According to HSE06 hybrid DFT, V_Au^{×} in Ba5RhAu2 (space group Pbam, orthorhombic) (32-site supercell) has a N(E) within ~0.4 eV of EF of 0.588 states/eV per atom.

At the DFT (PBEsol) level, Ca_Mg (next to 10 Mg and 2 Ni) in Mg5Ni (space group P-62m, hexagonal) (1 of 30 replaced) shows a N(E) within ~0.4 eV of EF of 0.446 states/eV per atom.

According to DFT (PBEsol), H_i^{×} in TaMn2Ga (space group Fm-3m, cubic) (32-site supercell) has a N(E) within ~0.4 eV of EF of 0.763 states/eV per atom, a spin polarization ratio near the Fermi energy of -70.65 %, a total spin moment ms of the cell of 14.68 Bohr magnetons and a largest local spin magnetic moment μ_spin of 1.166 Bohr magnetons.

According to r2SCAN+D3(BJ)-ATM, a neutral In vacancy in AuAg5In2 (space group Pbam) (32-atom cell) has a N(E) within ~0.4 eV of EF of 0.276 states/eV per atom.

According to HSEsol, Pt_Sn in IrSn2 (space group Fm-3m, cubic) (1 of 16 replaced) has a N(E) within ~0.4 eV of EF of 0.378 states/eV per atom.

At the r2SCAN meta-GGA level, Zr4PtSi (space group P4/mcc, tetragonal) shows a N(E) within ~0.4 eV of EF of 0.934 states/eV per atom.

At the r2SCAN+SOC level, C_i^{×} in Hf6ZrC3N4 (space group C2/m, monoclinic) (42-site supercell) shows a N(E) within ~0.4 eV of EF of 0.238 states/eV per atom.

At the HSE06 hybrid DFT level, TaWIr3Co3 (space group Amm2, orthorhombic) shows a N(E) within ~0.4 eV of EF of 0.259 states/eV per atom, a spin polarization ratio near the Fermi energy of 3.58 % and a largest local spin magnetic moment μ_spin of 1.758 Bohr magnetons.